* Al3 As2 In1 P2 (space group P1, no. 1), antimony atom occupying a phosphorus lattice site (next to 3 Al and 1 In), 1 in 12: HSE06 (remark: doubtful: it includes the strain energy of another functional's geometry) substitution energy E<sub>sub</sub> 0.91 eV
* Li1 Na1 Ra1 Se4 Sn1 (space group I-4, no. 82): HSE06 calculated VBM–CBM gap 2.94 eV
* Mo1 S4 Zr1 (space group P-3m1, no. 164): MS1 N(E) within ~0.4 eV of E<sub>F</sub> 0.223 states/eV per atom
* Co1 Ni2 Si2 Ti1 (space group P2<sub>1</sub>/m, no. 11): HSE06 N(E) within ~0.4 eV of E<sub>F</sub> 0.400 states/eV per atom
* In1 Sc1 (space group P4/mmm, no. 123): HSE06 N(E) within ~0.4 eV of E<sub>F</sub> 0.623 states/eV per atom
* Ni4AgPdSn8 (space group C2/m): PBEsol bulk modulus K 105 GPa
* Ni1 Pt1 (space group P3m1, no. 156): MEAM (force field) mean atomic volume 13.2 A^3/atom
* As3 Cd4 Na1 (space group R-3m, no. 166), mercury atom occupying a cadmium lattice site (3-fold site), 1 in 16: PBEsol N(E) within ~0.4 eV of E<sub>F</sub> 0.087 states/eV per atom
* Cd3 Mg2 S8 Zn3 (space group Pm, no. 6), neutral zinc-on-cadmium antisite (site 1 of 3), 32-atom cell, from the pure elements: LDA (remark: doubtful: it includes the strain energy of another functional's geometry) formation energy E<sub>f</sub> -0.31 eV
* stannite Cu<sub>2</sub>ZnSiTe<sub>4</sub>, boron atom occupying a silicon lattice site, 1 in 4: BLYP calculated largest E<sub>g</sub> near the Fermi energy 0.358 eV, calculated energy gap between occupied and unoccupied states 0.000 eV [observed: undoped Cu2ZnSiTe4 (tetragonal, I-42m): band gap 1.47 eV]
* Ge2 O8 Ti1 Zr1(100) slab (space group Cmm2, no. 35), 9.6 Å film: PET-OMAD-S+D3(BJ) (machine-learned potential) surface energy per unit area 1.40 J/m^2
* Cu2 Ni1 Si1 (space group I-4m2, no. 119): MACE-MPA-0 (machine-learned potential) mean atomic volume 11.4 A^3/atom
* As2 Au4 Ba1, (100) surface slab, about 12 Å thick (on the ordered crystal's own axes): PBEsol a 6.165 angstrom, b lattice parameter 6.613 angstrom, average nearest-neighbour interatomic distance 2.601 angstrom, geometric thickness (center to center of the outermost atoms) 11.02 angstrom
* Hf1 O4 Zn2 (space group Pbam, no. 55): r2SCAN optical absorption threshold at 10 per micron 4.727 eV, R(589 nm) 12.39 %, refractive index at a wavelength of 589 nm 2.087, extinction coefficient k at 589 nm 0.000, refractive index at a wavelength of 193 nm 2.759, extinction coefficient k at 193 nm 1.304
* Bi2 Ge2 S1 Te4 (space group R3m, no. 160), neutral tellurium vacancy (next to 3 Bi), 36-atom cell, from the pure elements: r2SCAN (remark: doubtful: it includes the strain energy of another functional's geometry) formation energy E<sub>f</sub> 1.35 eV
* Mg5 Pt1 Rh4 (space group P4/mmm, no. 123): r2SCAN+SOC N(E) within ~0.4 eV of E<sub>F</sub> 0.516 states/eV per atom